First-principles data

PdAsTe (No. 198) by HSE06 hybrid DFT => calculated E_gap 0.00 eV
protactinium rhodium hydride PaRh3H (No. 221) by r2SCAN meta-GGA => bare Drude plasma energy 4.71 eV, lowest volume plasmon energy Ep 11.42 eV, αs (opaque sample) 50 %, visible transmittance T_vis at a film thickness of 10 nm 29 %, average interband dielectric loss factor ε″ over the 800–2500 nm band 20